Calculated properties

formula	space group	case	theory	mean atomic volume [Å³/atom]
LaYTi2O6	P-3m1	-	MACE-MPA-0 (machine-learned potential)	14
MgZnF4	Cmmm	+0.8% [010] uniaxial strain	LDA	11